DFT results

| Formula | Space group | Functional | Result |
|---|---|---|---|
| FeNbTe2 | P21/c | r2SCAN+rVV10 | interband ε2 (0.5 eV) 19; interband ε2 (0.75 eV) 20; interband ε2 (1 eV) 14; interband ε2 (1.25 eV) 13; interband ε2 (1.5 eV) 14; interband ε2 (2 eV) 13 |
| Ti3VPd12 | P4/mmm | r²SCAN | resistivity times mean free path along worst axis 54.3 ×10⁻¹⁶ Ω m²; spin polarisation of current 5 % |
| KLiNpSe3 | P21/m | r2SCAN+rVV10 | formation energy -1.6 eV per atom |
| Sc3I7Cl | Cm | r2SCAN+rVV10 | states at the Fermi level per eV per atom of its element (Sc 3d) 1.23; states at the Fermi level per eV per atom of its element (I 5p) 0.033; states at the Fermi level per eV per atom of its element (Cl 3p) 0.054 |
| Rb3CrH6 | Fm-3m | r²SCAN | mean Bader basin volume (Rb) 28.0 Å³; mean Bader basin volume (Cr) 11.5 Å³; mean Bader basin volume (H) 12.7 Å³ |
| C5H10N7NaO2 | P-1 | r2SCAN+rVV10 | elastic constant (C24) -7.6 GPa; elastic constant (C25) -0.7 GPa; elastic constant (C26) -4.2 GPa; elastic constant (C34) -11.2 GPa; elastic constant (C35) -0.2 GPa; elastic constant (C36) -0.4 GPa |
| Cu6AlSi | Pmm2 | r²SCAN | volume 12 Å³ per atom |
| Ag4SbS4 | Cmcm | r²SCAN | mean Bader basin volume (Ag) 21.0 Å³; mean Bader basin volume (Sb) 23.0 Å³; mean Bader basin volume (S) 25.0 Å³ |
| Ti2V3Ru | P63/mmc | r²SCAN | elastic constant (C11) 286 GPa; elastic constant (C12) 128 GPa; elastic constant (C13) 137 GPa; elastic constant (C33) 319 GPa; elastic constant (C44) 66.8 GPa |
| C26H24N6O8 | P-1 | r2SCAN+rVV10 | volume 9 Å³ per atom |
| Cs2LiCeCl6 | Fm-3m | HSE | sizes of the largest moments within atomic spheres (Ce) 0.98 μB |
| Ag6TeF12 | R-3 | r²SCAN | elastic constant (C15) -1.7 GPa |
| BiMgGa2O6 | C2/c | r²SCAN | mean Bader basin volume (Bi) 15.3 Å³; mean Bader basin volume (Mg) 4.9 Å³; mean Bader basin volume (Ga) 8.9 Å³; mean Bader basin volume (O) 14.5 Å³ |
| YPdAu4 | R3m | r²SCAN | states at Fermi level with spin-orbit coupling 0.49 per eV per atom |
| K2NpHfO6 | Fm-3m | HSE | theoretical least direct gap 3.73 eV |
| Mg3IrSi3 | C2/m | r²SCAN | formation energy -0.4 eV per atom |